Task: estimate the r²SCAN with spin–orbit coupling result for hexagonal Ag1 Ba1 Bi1 (P6$_{3}$/mmc) (remark: The undoped crystal's own electrons and holes change the coefficient by 10 μV/K or more up to 10¹⁹ per cm³ at 300 K, up to 10¹⁹ at 600 K and up to 10²⁰ at 900 K, and the second set's often at heavier doping and lower temperature too. Those values, of which some even have their sign reversed, hang on the overlap, and on giving electrons and holes the same relaxation time. r2SCAN can close a real gap).
Answer: intrinsic σ/τ along the a axis at room temperature 2.9 ×10¹⁸ per Ω m s, intrinsic σ/τ along the a axis at 600 K 6.7 ×10¹⁸ per Ω m s, intrinsic σ/τ along the a axis at 900 K 11 ×10¹⁸ per Ω m s, ratio of c-axis electrical conductivity to relaxation time at room temperature without doping 0.71 ×10¹⁸ per Ω m s, ratio of c-axis electrical conductivity to relaxation time at 600 K without doping 1.5 ×10¹⁸ per Ω m s and ratio of c-axis electrical conductivity to relaxation time at 900 K without doping 2.5 ×10¹⁸ per Ω m s

Q: What does r²SCAN and r²SCAN+rVV10 give for triclinic In2 S1 Te3 Zn1 (P1)?
A: The electronic dielectric constant is 8.08, the ε$_{ionic}$ is 3.24, the optical refractive index is 2.84, the birefringence δ is 0.158, the below-gap reflectance is 0.230 and the optical polarizability is 36.4 Å³ per formula unit.

Task: estimate the r2SCAN result for monoclinic Bi1 Mg1 O5 P1 (P2$_{1}$/c) (at 300 K).
Answer: cubic anharmonic force as a percentage of the harmonic force at classical thermal displacements 13, percent of heat-carrying phonon scattering due to four-phonon processes 7 and Wigner coherence term as a percentage of total κ$_{L}$ 14

Q: What does r2SCAN give for Sr2CuO2Cl (R-3m) (at 300 K)?
A: The κ$_{L}$ along a is 4.9 W/m·K, the κ$_{L}$,b is 4.9 W/m·K and the lattice thermal conductivity κ$_{l}$ in the c direction is 4.0 W/m·K.